Simulation summary

SrMgH4 in Cmc21 (at 300 K) was studied in r2SCAN, where its frequency below which heat is carried in 100 nm grains (50%) equals 87 cm-1 and its frequency below which heat is carried in 100 nm grains (90%) equals 353 cm-1. Within r2SCAN, Li₂BeSiS₄ in I4̄, tetragonal (T = 300 K) is found to have a frequency below which heat is carried in 100 nm grains (50%) of 95 cm-1 and a frequency below which heat is carried in 100 nm grains (90%) of 202 cm-1. A-phase vanadium dioxide in P4/ncc, tetragonal (T = 600 K) was studied in r²SCAN+U, where its frequency below which heat is carried in 100 nm grains (50%) equals 93 cm-1 and its frequency below which heat is carried in 100 nm grains (90%) equals 401 cm-1. NiU₃O₁₀ in P1̄, triclinic (T = 300 K) was studied in r²SCAN+U, where its frequency below which heat is carried in 100 nm grains (50%) equals 64 cm-1 and its frequency below which heat is carried in 100 nm grains (90%) equals 289 cm-1.